(11-20) hexagonal IrRhSi2Zn4 surface (P-6m2), slab thickness = 8.1 Å by DFT (LDA) => calculated band-gap energy 0.0 eV
(101) tetragonal H2Hf2Pd surface (I4/mmm), slab thickness = 6.1 Å by rMS-RPBEl => calculated band-gap energy 0.0 eV
(100) tetragonal Al2Au2Sr surface (I4/mmm), slab thickness = 8.6 Å by hybrid DFT (HSE06) => calculated band-gap energy 0.0 eV
hexagonal Au3MgPd3 (P63/m) by r2SCAN+D3(BJ)-ATM => calculated band-gap energy 0.0 eV
orthorhombic AsB3InSb3 (Pmm2) by DFT-PBEsol => calculated band-gap energy 0.0 eV
orthorhombic Co5Pt6W (Cmmm) by hybrid DFT (HSE06) => calculated band-gap energy 0.0 eV
(110) tetragonal Au2NiZn surface (P4mm), slab thickness = 6.0 Å by DFT (r2SCAN) => calculated band-gap energy 0.0 eV
Cd3ZnS3Te (R3m), (11-20) surface, 8.3 Å film by hybrid DFT (HSE06) => calculated band-gap energy 2.5 eV
(11-20) hexagonal BiC2SnY4 surface (P-6m2), slab thickness = 5.4 Å by r2SCAN+D3(BJ)-ATM => calculated band-gap energy 0.0 eV
tetragonal La2N2STeTi (I4mm) by Hartree-Fock => calculated band-gap energy 7.1 eV
tetragonal FeRhSe2 (P-4m2), nanosheet, 3L by rev-vdW-DF2 => calculated band-gap energy 0.0 eV
trigonal C2Ga2MoTa3 (P3m1) by HISS+SOC => calculated band-gap energy 0.0 eV